First-principles data

Crystal & Space group & Method & Mass density [g/cm^3] & Energy relative to the most stable decomposition products [meV per atom] & Cohesion energy [eV atom⁻¹] & Density of states at the Fermi energy [per eV per atom] \\
\hline
GaMoTe2 & Cmmm, No. 65 & r²SCAN+rVV10 & 6.57 & 416 & 3.44 & 0.52 \\